DFT results

Calculations on 2H-MoSe2 (space group P63/mmc) with Hf replacing 4.17% of the Mo atoms (6.7×10²⁰ cm⁻³) (bulk layered structure, superlattice of neutral dopant atoms, dopant-free r2SCAN+rVV10 cell parameters) with r2SCAN on r2SCAN+rVV10 geometries (remark: the same calculation in HSE06 missed its lab check) yield a relative change in the optical effective mass due to spin-orbit coupling for the undoped host at the same hole density in the rigid-band approximation of 1 %.
Calculations on GaAlAs2 (P-4m2) with Zn on 12.5% of the Al sites (1.4×10²¹ cm⁻³) (ordered alloy, periodic array of neutral dopants, at the undoped r2SCAN lattice) with r²SCAN (remark: the same calculation in HSE06 missed its lab check) yield a relative change in the optical effective mass due to spin-orbit coupling for the undoped host at the same hole density in the rigid-band approximation of 19 %.
Calculations on γ-InSe:Cl (R3m) with 3.12% of Se replaced by Cl (5.3 × 10^20 cm^-3) (bulk layered crystal, periodic array of neutral dopants, site beside 3 In (in its layer's upper half, along z), at the undoped r2SCAN+rVV10 lattice) with r2SCAN on r2SCAN+rVV10 geometries (remark: the same calculation in HSE06 missed its lab check) yield a [m_opt(SOC) − m_opt(no SOC)]/m_opt(no SOC) for the rigid-band pristine host with the same number of electrons of 1 %.
With r2SCAN on r2SCAN+rVV10 geometries, we obtain for 2H-WS2 (space group P63/mmc) with Sb replacing 2.08% of the S atoms (7.7×10²⁰ cm⁻³) (bulk layered structure, superlattice of neutral dopant atoms, dopant-free r2SCAN+rVV10 cell parameters) (remark: the same calculation in HSE06 missed its lab check) a relative change in the optical effective mass due to spin-orbit coupling for the undoped host at the same hole density in the rigid-band approximation of 0.0 %.
With r²SCAN, we obtain for GaAlAs2 (P-4m2) with Si on 12.5% of the Al sites (1.4×10²¹ cm⁻³) (ordered alloy, periodic array of neutral dopants, at the undoped r2SCAN lattice) (remark: the same calculation in HSE06 missed its lab check) a [m_opt(SOC) − m_opt(no SOC)]/m_opt(no SOC) for the rigid-band pristine host with the same number of electrons of 0.0 %.
With r²SCAN, we obtain for GaSb (F-43m) with Si on 6.25% of the Sb sites (1.1×10²¹ cm⁻³) (periodic array of neutral dopants, at the undoped r2SCAN+rVV10 lattice) (remark: the same calculation in HSE06 missed its lab check) a relative change in the optical effective mass due to spin-orbit coupling for the undoped host at the same hole density in the rigid-band approximation of 29 %.
With r²SCAN, we obtain for P6_3mc ZnO with a substitutional I_O concentration of 5.9×10²⁰ cm⁻³ (1.39% of O sites) (neutral dopants in a periodic supercell, undoped r2SCAN lattice parameters) (remark: the same calculation in HSE06 missed its lab check) a [m_opt(SOC) − m_opt(no SOC)]/m_opt(no SOC) for the rigid-band pristine host with the same number of electrons of 0.0 %.
Calculations on Zn2SnO4 (P4122) doped with 1.5×10^21 cm^-3 H on O sites (3.12% substitution) (periodic array of neutral dopants, site beside 3 Zn and 1 Sn, at the undoped r2SCAN lattice, site symmetry 1) with r²SCAN (remark: the same calculation in HSE06 missed its lab check) yield a [m_opt(SOC) − m_opt(no SOC)]/m_opt(no SOC) for the rigid-band pristine host with the same number of electrons of 0.0 %.
Calculations on bulk GaP (F-43m) in which Sn substitutes for 6.25% of the Ga (N_Sn = 1.5×10²¹ cm⁻³) (neutral dopants in a periodic supercell, undoped r2SCAN lattice parameters) with r²SCAN (remark: the same calculation in HSE06 missed its lab check) yield a [m_opt(SOC) − m_opt(no SOC)]/m_opt(no SOC) for the rigid-band pristine host with the same number of electrons of 0.0 %.
With r²SCAN, we obtain for heavily doped CdTe (F-43m) with 1.56% substitution of Te by N ([N] = 2.3×10²⁰ cm⁻³) (ordered array of charge-neutral dopants, undoped lattice constants from r2SCAN+rVV10) (remark: the same calculation in HSE06 missed its lab check) a relative change in the optical effective mass due to spin-orbit coupling for the undoped host at the same hole density in the rigid-band approximation of 2 %.